Computed values

- TiSnO4 in P-421m, ion: O, by: vacancy, directions: 1: HSE06 (on a learned potential's structures, which DFT didn't relax again where its forces were small, with any size correction from that potential's own relaxations, and in HSE06's lattice) (remark: here with no correction for the supercell's size) migration barrier for O by vacancies along the easiest path, by HSE06 1.16 eV
- Mn16Rh15AgSi16 in Cm: PBEsol largest atomic moment 3.16 μB, magnetisation 0.95 T, size of the spin polarisation at Fermi level 39 %, lead of parallel spins over the best other order 14 meV per magnetic atom